compound & system & method & remark & change in the vacuum level from the unmodified surface, with potentials aligned deep in the slab [eV] \\
\hline
hydroxylated α-Al2O3(1-102), with 4.1 terminal OH and 4.1 bridging OH per nm², after replacing 8.2 OH per nm² by Br & A = 1.22 nm² per surface cell & rev-vdW-DF2//r²SCAN+rVV10 & a rebuilt layer, which a real surface needn't reach; the starting surface has a lower form & 1.77 \\
β-Si$_{3}$N$_{4}$(0001) (6.0 OH nm⁻², 6.0 NH nm⁻²) covered with 2.7 nm⁻² of adsorbed HCl & A = 1.50 nm² per surface cell & rev-vdW-DF2//r²SCAN+rVV10 & a rebuilt layer, which a real surface needn't reach; the starting surface has a lower form & -0.89 \\
GaN(10-10), with one F on each top Ga and one H on each top N, after adsorbing 1.0 HF per nm² & 0.99 nm² cell & r²SCAN+rVV10 & - & 0.07 \\